First-principles data

- KCuVN2 (P-4m2), -0.5% biaxial strain in the (001) plane: PBEsol N(E) within ~0.2 eV of E_F 0.426 states/eV per atom, energy relative to the unstrained structure 0.580 meV per atom, mean in-plane stress σ_∥ (positive = tensile) -1.080 GPa
- hexagonal ordered Sn0.25Ge0.75 (P63mc), ε = +3% along [0001], all other strain components zero: PBE N(E) within ~0.2 eV of E_F 0.079 states/eV per atom, energy relative to the unstrained structure 7.943 meV per atom, stress along the uniaxial loading direction (positive for tension) 3.143 GPa
- hexagonal YCrGe3 (P63/mmc): r2SCAN N(E) within ~0.2 eV of E_F 0.346 states/eV per atom, spin polarization near E_F -2.80 %, largest local magnetic moment (spin contribution) 1.966 Bohr magnetons
- SnTaS2Se2 (P3m1): optB88-vdW N(E) within ~0.2 eV of E_F 0.528 states/eV per atom
- MnCuHg2 (P4/mmm): LDA N(E) within ~0.2 eV of E_F 0.635 states/eV per atom, spin polarization near E_F -46.92 %, largest local magnetic moment (spin contribution) 3.381 Bohr magnetons
- trigonal HfZrTiN3 (P3m1), cell parameters taken from HfZrVN3: PBEsol N(E) within ~0.2 eV of E_F 0.321 states/eV per atom
- cubic YH2 (Fm-3m), cell parameters taken from LaH2: TPSS N(E) within ~0.2 eV of E_F 0.278 states/eV per atom, average Fermi velocity 5.671 10⁵ m/s
- hexagonal WZrSe4 (P-6m2): PBE+D3(BJ) (remark: doubtful) N(E) within ~0.2 eV of E_F 0.205 states/eV per atom
- rhombohedral CdGePSb (R3m), cell parameters taken from CdGePAs: PBE (remark: doubtful) N(E) within ~0.2 eV of E_F 0.515 states/eV per atom
- tetragonal MnCo7 (P4/mmm), (001) biaxial strain, ε = -1.2%: PBE N(E) within ~0.2 eV of E_F 1.401 states/eV per atom, spin polarization near E_F -24.45 %, largest local magnetic moment (spin contribution) 1.722 Bohr magnetons
- hexagonal MgSn3 (P63/mmc), cell parameters taken from ZnSn3: r2SCAN (remark: doubtful: the k-mesh, or the interpolation on it, may be too coarse) N(E) within ~0.2 eV of E_F 0.499 states/eV per atom
- Ag (Fm-3m): r2SCAN N(E) within ~0.2 eV of E_F 0.257 states/eV per atom, average Fermi velocity 14.73 10⁵ m/s, Hill-averaged shear modulus G_H 29.58 GPa, Young's modulus (Voigt–Reuss–Hill average) 81.01 GPa, elastic modulus C11 124.2 GPa, elastic modulus C12 92.94 GPa [measured: shear modulus 30.3 GPa (293 K, isotropic aggregate), Young's modulus 75 GPa (annealed), C11 124 GPa (A1, single crystal, 298 K, adiabatic), C12 89.7 GPa (single crystal, 293 K, isothermal)]
- TaWTe4, 2D slab: r2SCAN N(E) within ~0.2 eV of E_F 0.572 states/eV per atom
- tetragonal BaFe2As2, -1.5% biaxial (001) strain at constant perpendicular cell length: PBE (remark: doubtful) N(E) within ~0.2 eV of E_F 0.690 states/eV per atom, energy relative to the unstrained structure 5.706 meV per atom, mean in-plane stress σ_∥ (positive = tensile) -3.084 GPa
- tetragonal AgCuAl (I4mm), P = 16 GPa: LDA N(E) within ~0.2 eV of E_F 0.207 states/eV per atom, average Fermi velocity 11.04 10⁵ m/s
- Al2NAs (R3m), on the lattice of Al2NP: LDA N(E) within ~0.2 eV of E_F 0.174 states/eV per atom, average Fermi velocity 5.118 10⁵ m/s